## TiZrGe (space group I4/mmm), on the lattice of TiVGe
r2SCAN results
resistivity times mean free path, ρλ (along c): 18.27 10⁻¹⁶ Ω m²

## Ge1 Si3 Sn2 (space group P3m1)
GFN1-xTB (tight binding) results
remark: without LO-TO splitting
highest zone-center phonon: 441 cm⁻¹

## Cr1 Nb3 V2 (space group Cmmm), +2.4% (001) biaxial strain
PET-MAD-S 1.6 (machine-learned potential) results
volume: 15.9 Å³ per atom

## CdHgZn2Se4 (space group Cm), +2% uniaxial strain along [100]
Stillinger-Weber (force field) results
remark: without LO-TO splitting
highest zone-center phonon: 312 cm⁻¹

## B1 Ba1 Se3 (space group P1)
PBEsol results
elastic Debye temperature: 175.8 K
hole mass (harmonic mean over directions): 2.124 m_e

## ScSbCo2O6 (space group R3)
r2SCAN results
remark: not the ground state
lowest optical phonon at the zone centre (negative if imaginary): 139.8 cm⁻¹

## Hf1 Pt2 S2 Se4 (space group Cm)
PET-OMAD-S+D3(BJ) (machine-learned potential) results
remark: doubtful: it relaxed to a cell whose proportions differ from the given one's by over 8%
bulk modulus: 55 GPa

## Fe3 Ge1 (space group Pm-3n)
r2SCAN results
remark: without LO-TO splitting
highest zone-center phonon: 344 cm⁻¹